Calculated properties

Calculations on the reaction Ta((CH3)3CNH)(NH2)* + H* → Ta(NH2)* + (CH3)3CNH2* on N-terminated ε-TaN(10-11) with r2SCAN+rVV10//rev-vdW-DF2 (remark: the same calculation in rev-vdW-DF2 missed its lab check) yield a ΔE‡ from the separately adsorbed reactants of 2.34 eV.
With r2SCAN+rVV10//rev-vdW-DF2, we obtain for the surface reaction Ir(CH2CHCH2)(CO)3_ads → Ir(CH2CCH2)(CO)3_ads + H_ads on single-crystal Ir(111) (remark: the same calculation in rev-vdW-DF2 missed its lab check; a bond is so stretched that an adsorbate may be little more than its pieces; a ligand is bound by another atom than usual; the barrier may be far too high, as the path may not begin at the reactant's lowest pose; it probably has a faster way to split) an activation energy from the adsorbed reactant of 0.40 eV.
Calculations on the reaction Rh(CH3)Cl2* → RhCl2* + CH3* on Rh(111) with harmonic transition-state theory on RPBE//rev-vdW-DF2 yield a log₁₀ of the forward rate constant kf (s⁻¹) at 200 °C of 7.2, a log₁₀ of the forward rate constant kf (s⁻¹) at 300 °C of 8.0, a log₁₀ of the forward rate constant kf (s⁻¹) at 400 °C of 8.6 and a 300 °C reverse rate constant per site at unit coverages, log10(k/s⁻¹) of 8.4.
With one-shot HSE06 on r2SCAN+rVV10 orbitals and geometries, we obtain for an M-phase (P21/c) Hf0.5Zr0.5O2 (-111) film with 5 layers of metal ions and vacuum on both sides (Hf and Zr in alternate planes, with 6 H2O taken up on each face per 44 Å² cell) (remark: not checked against measurements; some molecules are loosely bound and turn easily; sensitive to the arrangement of H) a shift in bulk-based ionization potential from the bare-slab value (averaged over both surfaces) of -1.62 eV.
With dielectric-dependent range-separated hybrid r2SCAN, we obtain for sulfur atom replacing selenium in a free-standing 2H-MoSe2 monolayer a stable defect charge q (EF = midgap) of 0.00 e and an only stable defect charge of 0.00 e.
Calculations on aqueous [Ce(C2H3O2)(H2O)7]²⁺ (tricapped trigonal prismatic, doublet, ligand bound by 2 carboxyl O; ligand, in any protonation state: acetate) with B3LYP-D4/C-PCM with no outer waters yield a min. Ce–O bond length (ligand carboxyl O) of 2.533 Å, a maximum Ce–O(carboxyl) bond distance of 2.566 Å, a shortest cerium–water bond length of 2.593 Å and a greatest cerium–oxygen bond length to an aqua ligand of 2.650 Å.
With GGA-PBEsol, we obtain for a 6-atom Ag cluster on W(110) (lowest form found, unreacted with the surface) (remark: the same calculation in r2SCAN+rVV10 missed its lab check) an energy released per atom when isolated adatoms aggregate into the cluster (positive if exothermic) of 0.15 eV, a dissociation energy for loss of one atom as an isolated adatom of 0.23 eV, an excess energy per atom relative to the bulk metal of -0.18 eV, a cohesive energy per atom of the adsorbed cluster, including its bonding to the surface, vs. free atoms (positive = bound) of 3.26 eV, a fragmentation energy, N → 4 + 2 atoms, both fragments adsorbed of 0.36 eV and a fragmentation energy, N → 3 + 3 atoms, both fragments adsorbed of 0.38 eV.
With harmonic transition-state theory on r2SCAN+rVV10//rev-vdW-DF2, we obtain for the surface step cyclo[CH(SiI2)CHCHCHCH]* → cyclo[CH(SiI)CHCHCHCH]* + I* on the Ru/Si-terminated CsCl-type RuSi(110) surface (remark: the same calculation in rev-vdW-DF2 missed its lab check on barriers) a log₁₀ of the forward rate constant kf (s⁻¹) at 200 °C of 10.1, a log₁₀ of the forward rate constant kf (s⁻¹) at 300 °C of 10.5, a log₁₀ of the forward rate constant kf (s⁻¹) at 400 °C of 10.8 and a 300 °C reverse rate constant per site at unit coverages, log10(k/s⁻¹) of 7.0.
With LAK on r2SCAN geometries, we obtain for an O atom (bonded to 1 In and 3 Zn; 3.09 Å from the defect) at an O vacancy holding two H (charge 0; as two H on metals; the missing O was bonded to 1 Ga and 2 Zn; nearest metals Zn at 1.7 Å, Ga at 2.2 Å, Zn at 2.6 Å, Zn at 3.3 Å and Ga at 3.7 Å) in amorphous InGaZnO4 of low density (5.53 g/cm³) (remark: such values missed their lab check; a learned potential made the glass; includes a lasting rearrangement of the glass) a ¹⁷O quadrupole coupling C_Q (eQV_zz/h) of 1.96 MHz.
Calculations on antipolar ZrO2 (orthorhombic, Pbca, No. 61) with cation-site occupancies of 12.5% Al and 6.25% Si and a compensating O-site vacancy fraction of 3.12% (stress-free, one quasi-random Zr26Al4Si2O62 cell) with LDA (remark: not checked against measurements) yield a shortest cell edge in the pseudocubic setting of 4.950 Å, an intermediate pseudocubic lattice constant of 5.004 Å and a largest pseudocubic lattice parameter of 5.091 Å.
With transition-state theory on ωB97M-V//r2SCAN+rVV10, we obtain for the reaction O-H* + MgCp2 → O-Mg(C5H5)* + CpH (first ligand exchange) on hydroxylated α-cristobalite SiO2(101) with 4.9 single silanols per nm² (1.63 nm² cell) (remark: r2SCAN+rVV10 missed its lab check on barriers; the products lie above the transition state) a log10 of the rate constant in s⁻¹ from the adsorbed state at 100 °C of 7.5, a log10 of the rate constant in s⁻¹ from the adsorbed state at 200 °C of 8.6, a log10 of the rate constant in s⁻¹ from the adsorbed state at 300 °C of 9.3 and a log10 of the rate constant in s⁻¹ from the adsorbed state at 400 °C of 9.8.
Calculations on a Cl-on-C substitution neighboring a C vacancy in 4H-SiC (4H polytype, charge +2, spin 1/2, on the quasi-cubic site of C and the quasi-cubic site of C, about C1 symmetry, nucleus: Si with 2 C at 2.01 to 2.04 Å and 3 Si at 2.30 to 2.65 Å, 2.65 Å from the atom with the most spin) with HSE (remark: the isotropic part lacks core polarization) yield a ²⁹Si A-tensor principal component of least magnitude of 63.9 MHz, a ²⁹Si principal hyperfine coupling constant (intermediate in magnitude) of 85.2 MHz and a ²⁹Si HF tensor principal value Aii (largest in magnitude) of 95.7 MHz.
Calculations on the reaction Hf(NMe2)4 → Hf(NMe2)3* + NMe2* (Hf(NMe2)4 = tetrakis(dimethylamido)hafnium) at a full inhibitor layer of hexafluoroacetylacetone (enol) (bound by Hhfac → C5HO2F6* + ½ H2; 2.7 per nm²) on clean (111) facet of Cu (1.48 nm² cell, gas at 10 Pa) with transition-state theory on r2SCAN+rVV10 (remark: not checked against measurements; from a constrained structure, not a true saddle; the inhibitors move aside, over an unknown barrier; the product can fall back, so it assumes a further step that takes 1 s; with estimated vibrations) yield a log10 of the site-normalized net reaction rate in s⁻¹ at 150 °C, with competing channels neglected of -29.7, a log10 of the site-normalized net reaction rate in s⁻¹ at 250 °C, with competing channels neglected of -27.5 and a log10 of the site-normalized net reaction rate in s⁻¹ at 350 °C, with competing channels neglected of -26.1.
Calculations on the reaction SbH3(g) → SbH2* + H* (dissociative adsorption; SbH2 goes to the Ge atom and H to the Si atom) at the two atoms of one dimer (bare Si and bare Ge) on otherwise H-terminated Si(001)-(2×1) (2.36 nm² cell) with r2SCAN+rVV10 yield a Sb-Ge bond length of the newly formed bond in the product of 2.64 Å and a H-Si bond length of the newly formed bond in the product of 1.49 Å.
Calculations on electron-impact ion-pair formation from gas-phase SO2(OH) yielding SO2⁺ and OH⁻ with PBE0-D3(BJ)//ωB97X-D3(BJ) (remark: not checked against measurements) yield a thermochemical threshold Eth(0 K) of 11.99 eV.
Calculations on an In atom (bonded to 6 O; to 5 O without the defect; 2.79 Å from the defect) at interstitial H (charge -1; as a hydroxyl; nearest metals In at 2.5 Å, In at 2.8 Å, In at 2.8 Å, In at 3.1 Å and In at 3.4 Å) in indium zinc oxide (amorphous, 2 In per 1 Zn) with LAK on r2SCAN geometries (remark: such values missed their lab check, which had only other elements; a learned potential made the glass; metals trap two of the electrons, and in HSE06 such forms are almost never as stable as charge +1; includes a lasting rearrangement of the glass) yield a ¹¹⁵In quadrupole coupling C_Q (eQV_zz/h) of 180 MHz.
With r²SCAN, we obtain for a Ga atom (bonded to 4 O; 2.62 Å from the defect) at interstitial H (charge -1; as a hydroxyl; nearest metals Zn at 2.3 Å, Zn at 2.4 Å, Ga at 2.6 Å, Ga at 2.6 Å and Ga at 2.9 Å) in amorphous Ga-Zn oxide (Ga:Zn = 1:2) (remark: such values missed their lab check; a learned potential made the glass; metals trap two of the electrons, and in HSE06 such forms are almost never as stable as charge +1) a ⁷¹Ga C_Q of -10.1 MHz and an EFG asymmetry parameter η of 0.86.
With harmonic transition-state theory on rev-vdW-DF2, we obtain for the surface reaction BH2OH_ads → BHOH_ads + H_ads on single-crystal Mo(321) (remark: this method missed its lab check on barriers) a log₁₀ of the forward rate constant kf (s⁻¹) at 200 °C of 11.9, a log₁₀ of the forward rate constant kf (s⁻¹) at 300 °C of 12.2, a log₁₀ of the forward rate constant kf (s⁻¹) at 400 °C of 12.4, a 300 °C reverse rate constant per site at unit coverages, log10(k/s⁻¹) of 6.6 and a log10 of the reaction probability per gas-surface collision at 300 °C of 0.0.
Calculations on the etch reaction HfF4(s) + 4 HCl(g) → HfCl4(g) + 4 HF(g) of HfF4(s) [C2/c] with RPBE//r2SCAN+rVV10 (remark: only r2SCAN+rVV10 has a lab check's verdict) yield an overall reaction energy per removed atom of 1.38 eV.
With scalar-relativistic MP2, we obtain for a free pair of neutral sodium and xenon atoms (lowest electronic state found, relative to the separate atoms) (remark: not checked against measurements) a potential energy of interaction with the atoms 2 Å apart of 4.080 eV, a potential energy of interaction with the atoms 2.2 Å apart of 2.138 eV, a potential energy of interaction with the atoms 2.4 Å apart of 1.141 eV, a potential energy of interaction with the atoms 2.6 Å apart of 0.632 eV, a potential energy of interaction with the atoms 2.8 Å apart of 0.368 eV and a potential energy of interaction with the atoms 3 Å apart of 0.226 eV.
With GGA-PBEsol, we obtain for anatase TiO2:Ge (6 Ge_Ti per 8 f.u.) (one quasi-random cell, stress-free, space group C2/m) (remark: not checked against measurements) a lowest Γ-point optical phonon frequency (24-atom cell, no LO-TO splitting) of 83 cm-1 and a highest zone-centre optical phonon frequency in the 24-atom cell without LO-TO splitting of 814 cm-1.
With r²SCAN, we obtain for an H atom (neighbours In at 1.81 Å (which has 6 O), In at 2.20 Å (5 O); nearest O at 2.55 and 2.55 Å) at interstitial H (charge -1; as H on metal; nearest metals In at 1.8 Å, In at 2.2 Å, In at 2.5 Å, In at 3.0 Å and In at 3.2 Å) in indium gallium oxide (amorphous, 2 In per 1 Ga) (remark: such values missed their lab check, which had only other elements; a learned potential made the glass; usually not the lowest form at this charge; includes a lasting rearrangement of the glass) a ²H NMR quadrupolar coupling parameter C_Q of 0.046 MHz and an EFG asymmetry parameter η of 0.41.
Calculations on gaseous RuMe4 (name: tetramethylruthenium) with PBE0-D3(BJ)//ωB97X-D3(BJ) (remark: not checked against measurements) yield a vertical ionization potential of 7.37 eV, an adiabatic ionisation potential (AIP) of 7.28 eV, an adiabatic EA of 0.24 eV and an anion VDE of 1.41 eV.
Calculations on As substituting for Ga at an intrinsic stacking fault (ISF) on (111) in GaN [F-43m] (charge 0) with PBEsol on r2SCAN geometries (remark: not checked against measurements; a lower structure may be missing) yield a segregation energy at the site closest to the fault plane (negative = bound) of -0.075 eV and an E_seg at the most stable site near the fault, negative for binding of -0.049 eV.
Calculations on the gas-phase dissociative electron attachment e⁻ + ZrF2(NMe2)2 → ZrF(NMe2)2⁻ + F with PBE0-D3(BJ)//ωB97X-D3(BJ) (remark: not checked against measurements) yield a thermochemical threshold Eth(0 K) of 6.32 eV.
Calculations on lone hafnium atom on a free-standing one-layer GaS membrane with one missing S atom in the top face (where it lands from above, in a periodic sheet of 63 atoms) with r2SCAN+rVV10 yield an ε_HOMO relative to E_vac on the atom's side of -5.18 eV and an E_LUMO vs. vacuum level on the side with the atom of -3.90 eV.
Calculations on SnS-structured monolayer SnSe (at +4% biaxial strain, relaxed from a polar start) with r²SCAN (remark: not checked against measurements) yield a unit-cell length along the armchair direction of 4.793 Å, a lattice period along the zigzag axis of 4.324 Å, a thickness t between the top and bottom planes of atoms of 2.86 Å, an off-centre shift of the cations in the armchair direction of 0.586 Å, an in-plane 2D polarization of 362 pC/m and an effective charge from the dipole moment per metal atom divided by its polar displacement of 4.0 e.
With r2SCAN + T-matrix and Boltzmann transport, we obtain for a H-on-O substitution in monoclinic HfO2 [P21/c] (threefold O site, charge +1, no free-carrier scattering, averaged over directions) (remark: this method missed its lab check on dopants that give free carriers; the defect's scattering is probably a little low; the host's anharmonic force constants fit less well than usual) a lattice thermal conductivity (LTC) with 1 × 10^17 defects/cm^3 at T = 300 K of 13.0 W m⁻¹ K⁻¹, a phononic thermal conductivity at 300 K with 1 × 10¹⁸ defects per cubic centimeter of 13.0 W m⁻¹ K⁻¹, a κL at 300 K with 1 × 10¹⁹ defects/cm³ of 12.9 W m⁻¹ K⁻¹, a phonon thermal conductivity at 300 K and a defect density of 1 × 10²⁰ cm⁻³ of 12.0 W m⁻¹ K⁻¹ and a lattice thermal conductivity at 300 K for a defect concentration of 1 × 10²¹ cm⁻³ of 8.32 W m⁻¹ K⁻¹.
With r2SCAN+rVV10, we obtain for a Mo atom (bonded to 2 O and 2 Cl, and to Ru of the surface) of intact adsorbed MoO2Cl2 on uncovered (0001) face of ruthenium (coverage 0.99 per nm²) (remark: partly dissociated, with a bond stretched by over 18%; at best metastable, as a reacted form is lower) a minimum bond distance r_min(Mo–O) of 1.78 Å, a largest bond length d(Mo–O) of 1.79 Å, a minimum bond distance r_min(Mo–Cl) of 2.68 Å, a largest bond length d(Mo–Cl) of 2.70 Å, a Mo(adsorbate)-Ru(surface) bond distance of 2.44 Å and a height above the topmost non-hydrogen atom of the adsorbate-free surface of 2.0 Å.
With HSE06 (partly with r2SCAN force constants) + T-matrix and Boltzmann transport, we obtain for Se on As's site in zinc-blende AlAs [F-43m] (charge +1, no free-carrier scattering, 1e20 defects/cm³) (remark: the same calculation in r2SCAN missed its lab check on dopants that give free carriers; the change in the bonds probably reaches beyond the atoms calculated) a mean phonon-defect scattering rate at 0.5 THz (mass perturbation only) of 4.6e-05 ns⁻¹, a mean phonon-defect scattering rate at 1 THz (mass perturbation only) of 0.00084 ns⁻¹, a mean phonon-defect scattering rate at 1.5 THz (mass perturbation only) of 0.0054 ns⁻¹, a mean phonon-defect scattering rate at 2 THz (mass perturbation only) of 0.026 ns⁻¹, a mean phonon-defect scattering rate at 3 THz (mass perturbation only) of 0.27 ns⁻¹ and a mean phonon-defect scattering rate at 4 THz (mass perturbation only) of 0.26 ns⁻¹.
Calculations on the gas-phase dissociation c-C4H2F4⁺ (rearranged) → C4HF4 (SMILES FC1(F)[C]=CC1(F)F) + H⁺ (parent molecule: 3,3,4,4-tetrafluorocyclobutene) with ωB97M-V//ωB97X-D3(BJ) (remark: not checked against measurements) yield a reaction energy for dissociation at 0 K of 8.05 eV.
With ωB97M-V without VV10//ωB97X-D3(BJ), we obtain for gaseous TaO(NH2)2 (name: diamidooxotantalum) a dipole moment of 4.32 D.